Computed values

molybdenum ruthenium cobalt silicide (Mo3RuCo2Si3) [No. 156]
functional: MACE-MPA-0 (machine-learned potential)
heat of formation: 0.0 eV per atom

HfZn3AlGa2 intermetallic [No. 12]
functional: LDA
remark: doubtful: it includes the strain energy of another functional's geometry
heat of formation: -0.2 eV per atom

TiVMoCo [P4mm]
functional: OFR2
remark: doubtful: it includes the strain energy of another functional's geometry
heat of formation: -0.2 eV per atom

Al2LaNdO2Se4 [No. 8]
functional: MACE-MPA-0 (machine-learned potential)
heat of formation: -2.0 eV per atom

LaIr2Al3 intermetallic [No. 63]
functional: HSE06
remark: doubtful: it includes the strain energy of another functional's geometry
heat of formation: -1.0 eV per atom

chromium tin sulfide (Cr4SnS8) [No. 216]
functional: LDA
remark: doubtful: it includes the strain energy of another functional's geometry
heat of formation: -0.7 eV per atom

MgLaYAl intermetallic [No. 216]
functional: GGA-PBEsol
heat of formation: -0.3 eV per atom

OSiSr3 [No. 74]
functional: MS1
heat of formation: -1.4 eV per atom